Simulation summary

LaIn3 (space group Pm-3m), (111) surface, 5.4 Å film by DFT-PBE (remark: doubtful: it includes the strain energy of another functional's geometry) → surface energy 0.71 J/m²
Fe4Ni (space group #12), (100) slab, 17.2 Å film by revPBE (remark: doubtful: it includes the strain energy of another functional's geometry) → surface energy 2.65 J/m²
MgZnO2 (space group R3m), (11-20) surface, 4.9 Å film by DFT-PBE → surface energy 1.11 J/m²
argutite (germania), (100) slab, 4.4 Å film by DFT-PBEsol → surface energy 1.00 J/m²
niobium nitride (space group #109), (110) slab, 7.1 Å film by DFT (r2SCAN) → surface energy 2.96 J/m²
BaCuF4 (space group Cmc21), (010) surface, 7.1 Å film by DFT-PBEsol → surface energy 0.29 J/m²
Zn2SSe (space group #160), (11-20) slab, 3.9 Å film by DFT-PBE (remark: doubtful: it includes the strain energy of another functional's geometry) → surface energy 0.25 J/m²
Hf2ZrC3 (space group #71), (010) slab, 9.3 Å film by PET-MAD-S 1.6 (machine-learned potential) → surface energy 1.82 J/m²
L10 PdPt, (101) slab, 11.2 Å film by DFT-PBEsol → surface energy 1.78 J/m²
Li5Sn2 (space group #166), (0001) slab, 19.8 Å film by PBE+SOC (remark: doubtful: it includes the strain energy of another functional's geometry) → surface energy 0.68 J/m²
PdAuSn8 (space group #21), (010) slab, 11.5 Å film by DFT (LDA) (remark: doubtful: it includes the strain energy of another functional's geometry) → surface energy 0.58 J/m²
tetrataenite (NiFe), (110) slab, 5.2 Å film by DFT-PBEsol → surface energy 2.79 J/m²
ZnCdO2 (space group #123), (110) slab, 9.2 Å film by DFT-PBE → surface energy 0.38 J/m²
CoNiAl2 (space group P21), (100) surface, 13.7 Å film by DFT-PBEsol → surface energy 2.04 J/m²
LaSbOSe2 (space group P4/nmm), (100) surface, 4.1 Å film by MACE-MPA-0 (machine-learned potential) → surface energy 0.28 J/m²
MgZn (space group Pmmn), (100) surface, 9.3 Å film by DFT-PBEsol → surface energy 0.97 J/m²
CuPt-ordered InAlP2, (11-20) slab, 4.0 Å film by PET-OMAD-S (machine-learned potential) → surface energy 0.69 J/m²
rocksalt scandium antimonide, (001) slab, 17.6 Å film by DFT-PBEsol (remark: doubtful: it includes the strain energy of another functional's geometry) → surface energy 0.67 J/m²
Pb3STe2 (space group #164), (10-10) slab, 7.8 Å film by DFT-PBE → surface energy 0.32 J/m²
Cd3HgS2Se2 (space group #8), (010) slab, 8.6 Å film by PBE+D3 (remark: doubtful: it includes the strain energy of another functional's geometry) → surface energy 0.39 J/m²
wurtzite AlAs (space group P63mc), (10-10) surface, 3.5 Å film by PET-OMat-S (machine-learned potential) → surface energy 0.53 J/m²
InGaS3 (space group #161), (11-20) slab, 9.5 Å film by DFT-PBEsol → surface energy 0.48 J/m²
Cd2SeTe (space group #160), (11-20) slab, 8.9 Å film by revTPSS (remark: doubtful: it includes the strain energy of another functional's geometry) → surface energy 0.20 J/m²
Cs2Ga2Br3Cl3 (space group #42), (110) slab, 11.3 Å film by DFT-PBEsol → surface energy 0.18 J/m²